crystal & case & theory & remark & in vacuo electronic energy contribution to the free energy of activation at 25 °C [kJ/mol] & continuum solvation contribution to the Gibbs energy of activation at 25 °C [kJ/mol] & zero-point component ΔE_ZPE of the Gibbs activation energy at 25 °C [kJ/mol] & thermal enthalpy component of the free energy barrier at 25 °C [kJ/mol] & entropy term (-TΔS) of the free energy barrier at 25 °C [kJ/mol] \\
\hline
cleavage of the Si–Cl bond in SiCl2(OH)-Cl by aqueous HF & 3 further explicit waters, etchant at 1 mol/L, associative path & ωB97M-V/SMD//B3LYP-D4 & this method missed its lab check & 44.0 & -49.5 & 1.3 & 0.5 & 48.9 \\
hydrolytic Si–N scission by liquid H2O in a Si(NHSiH3)2(NH2)-NH2 cluster representing silicon nitride & 3 further explicit waters, in pure water, associative path & ωB97M-V/SMD//B3LYP-D4 & this method missed its lab check; ωB97M-V's Si-N barriers are far below those from measured etch rates & 41.9 & -11.2 & 5.3 & -1.6 & 47.4 \\
aqueous reaction of water with the SiO2 model cluster Si(OH)3-OSiH3 that breaks the Si–O bond & 2 further explicit waters, in pure water, associative path & ωB97M-V/SMD//B3LYP-D4 & this method missed its lab check & 37.2 & -7.2 & 10.3 & -10.5 & 65.3 \\
the aqueous cleavage of the Si-O bond of Si(OSiH3)2(CH3)-OSiH3 (a cluster model of a low-k organosilicate) by water (helped by HF) & 3 further explicit waters, etchant at 1 mol/L, direct path with no adduct & ωB97M-V/SMD//B3LYP-D4 & this method missed its lab check & 66.8 & -26.4 & 0.9 & -5.0 & 68.7 \\
silicon oxidation by aqueous H2O2 in the cluster approximation (Si-Si bond of SiH(SiH3)F-SiH3) & 3 further explicit waters, etchant at 1 mol/L, multistep oxidation & ωB97M-V/SMD//B3LYP-D4 & this method missed its lab check & -7.6 & 26.1 & 1.3 & -1.7 & 55.6 \\
aqueous cleavage of the Si-N bond of Si(NH2)2-NH in the ring Si(NH2)2NH(SiH2NH) (a cluster model of silicon nitride) by water & 3 further explicit waters, in pure water, associative path & ωB97M-V/SMD//B3LYP-D4 & this method missed its lab check; ωB97M-V's Si-N barriers are far below those from measured etch rates & 47.9 & -22.1 & 4.2 & -1.1 & 44.6 \\
the aqueous cleavage of the Si-As bond of Si(OH)3-AsH2 (a cluster model of arsenic-doped silicon) by HF & 3 further explicit waters, etchant at 1 mol/L, associative path & ωB97M-V/SMD//B3LYP-D4 & this method missed its lab check & -19.8 & 16.9 & 9.2 & -1.9 & 54.2 \\
the aqueous cleavage of the Ge-O bond of Ge(OH)2F-OGe(OH)3 (a cluster model of GeO2) by H3PO4 & 3 further explicit waters, etchant at 1 mol/L, associative path & ωB97M-V/SMD//B3LYP-D4 & this method missed its lab check & 71.7 & -24.0 & -2.3 & -0.1 & -1.0 \\